Calculated properties

formula, symmetry, theory, result
C10H7N3O, P-1, r2SCAN+rVV10, conduction-band effective mass at 18° from [1−10] 1.7 mₑ; conduction-band effective mass at 10° from [110] 6.9 mₑ; electron effective mass at 3° from the normal to the ab plane 38 mₑ
monoclinic NaSi, C2/c, r²SCAN, conduction-band effective mass at 9° from [10−1] 0.34 mₑ; electron mass parallel to the b-axis 0.50 mₑ; conduction-band effective mass at 14° from [101] 0.55 mₑ
monoclinic Cs2Tl2SnBr6, C2/m, r2SCAN+rVV10, electron mass parallel to the b-axis 0.36 mₑ; electron effective mass at 7° from the normal to the ab plane 0.54 mₑ; electron effective mass along a direction 7° from [100] 1.6 mₑ
tetragonal CrSbO4, I41md, r2SCAN+U, mn* parallel to the (001) plane 0.42 mₑ; electron effective mass me* along the c direction 0.35 mₑ
rhombohedral KAgB2Cl8, R-3, r²SCAN, mn* parallel to the (001) plane 1.0 mₑ; electron effective mass me* along the c direction 1.2 mₑ
trigonal Ba4Nb2O9, P-3m1, r²SCAN, mn* parallel to the (001) plane 0.86 mₑ; electron effective mass me* along the c direction 0.85 mₑ
monoclinic Ca2ZnIrO6, C2/m, r²SCAN, conduction-band effective mass at 22° from [101] 1.8 mₑ; electron mass parallel to the b-axis 3.4 mₑ; conduction-band effective mass at 13° from [10−1] 3.4 mₑ
monoclinic C14H18Cl2N2Pt, P21/c, r2SCAN+rVV10, electron effective mass perpendicular to the ab plane 3.7 mₑ; electron mass parallel to the b-axis 10 mₑ; electron effective mass along a 30 mₑ
Ni(HSeO3)2·4H2O, C2/c, r2SCAN+U+rVV10, effective mass of electrons normal to the (100) plane 5.7 mₑ; electron mass parallel to the b-axis 13 mₑ; electron effective mass me* along the c direction 33 mₑ
tetragonal CsMgAs, P4/nmm, r2SCAN+rVV10, mn* parallel to the (001) plane 0.34 mₑ; electron effective mass me* along the c direction 1.3 mₑ
trigonal CsTlCaBr6, P312, r2SCAN+rVV10, mn* parallel to the (001) plane 1.1 mₑ; electron effective mass me* along the c direction 1.2 mₑ
AgSnTeO6, C2/c, r²SCAN, effective mass of electrons at an angle of 11° to the normal of the (100) plane 1.8 mₑ; electron mass parallel to the b-axis 3.8 mₑ; electron effective mass in a direction tilted 11 degrees from the c axis 8.2 mₑ
triclinic C11H6ClMnO4S, P-1, r2SCAN+rVV10, electron effective mass along a direction 9° from [100] 6.0 mₑ; electron effective mass at 12° from the normal to the ab plane 16 mₑ
orthorhombic BaLaAuSeS2, Cmcm, r2SCAN+rVV10, electron effective mass along a 0.59 mₑ; electron effective mass me* along the c direction 1.4 mₑ; electron mass parallel to the b-axis 2.1 mₑ
triclinic C10H8MnN14, P-1, r2SCAN+rVV10, effective mass of electrons at an angle of 21° to the normal of the (100) plane 6.0 mₑ; electron effective mass in a direction tilted 19 degrees from the c axis 42 mₑ
monoclinic GeO2, C2, r²SCAN, conduction-band effective mass at 6° from [101] 0.44 mₑ; electron mass parallel to the b-axis 0.46 mₑ; conduction-band effective mass at 10° from [10−1] 0.56 mₑ
monoclinic Mg3PuZr2N6, C2/m, r²SCAN, electron mass parallel to the b-axis 1.8 mₑ; effective mass of electrons at an angle of 6° to the normal of the (100) plane 2.1 mₑ; electron effective mass in a direction tilted 6 degrees from the c axis 4.2 mₑ
trigonal CsRbPdF6, P3m1, r²SCAN, mn* parallel to the (001) plane 6.8 mₑ
trigonal Ca3Te2S, P-3m1, r2SCAN+rVV10, mn* parallel to the (001) plane 0.38 mₑ; electron effective mass me* along the c direction 0.41 mₑ
orthorhombic Tl5I4Br, Immm, r2SCAN+rVV10, electron effective mass along a 0.35 mₑ; electron mass parallel to the b-axis 0.35 mₑ; electron effective mass me* along the c direction 0.43 mₑ
chalcopyrite CdGeP2, -, r²SCAN, mn* parallel to the (001) plane 0.12 mₑ; electron effective mass me* along the c direction 0.10 mₑ
monoclinic K3CdB5O10, P21/c, r²SCAN, electron effective mass me* along the c direction 0.54 mₑ; effective mass of electrons normal to the (100) plane 0.63 mₑ; electron mass parallel to the b-axis 0.65 mₑ
orthorhombic Yb3B5O12, Pmna, r²SCAN, electron mass parallel to the b-axis 38 mₑ
tetragonal Cs2Sr2BiP, P4mm, r2SCAN+rVV10, mn* parallel to the (001) plane 0.22 mₑ; electron effective mass me* along the c direction 0.27 mₑ
monoclinic RbKGeSe2S, C2/m, r2SCAN+rVV10, electron mass parallel to the b-axis 0.81 mₑ; electron effective mass at 21° from the normal to the ab plane 0.83 mₑ; effective mass of electrons in the [10−1] direction 1.8 mₑ
K3CuNi2F9, C2/m, r2SCAN+U, electron mass parallel to the b-axis 1.9 mₑ; electron effective mass me* along the c direction 5.4 mₑ
rhombohedral Na4Tl3CoO8, R-3m, r²SCAN, mn* parallel to the (001) plane 0.39 mₑ; electron effective mass me* along the c direction 0.42 mₑ
SrGaUO5, C2/c, r2SCAN+U, electron effective mass me* along the c direction 1.4 mₑ; electron mass parallel to the b-axis 16 mₑ; effective mass of electrons normal to the (100) plane 37 mₑ
EuNi2V2O8, R-3, r2SCAN+U, mn* parallel to the (001) plane 4.8 mₑ; electron effective mass me* along the c direction 16 mₑ
monoclinic Ag3PtF7, Cm, r²SCAN, effective mass of electrons at an angle of 6° to the normal of the (100) plane 0.62 mₑ; electron mass parallel to the b-axis 0.66 mₑ; electron effective mass in a direction tilted 6 degrees from the c axis 0.67 mₑ
Ba2GeO4, Pna21, r²SCAN, electron effective mass me* along the c direction 0.41 mₑ; electron mass parallel to the b-axis 0.42 mₑ; electron effective mass along a 0.49 mₑ
C5H5N3O4, P21/c, r2SCAN+rVV10, electron mass parallel to the b-axis 11 mₑ; electron effective mass along a direction 3° from [100] 16 mₑ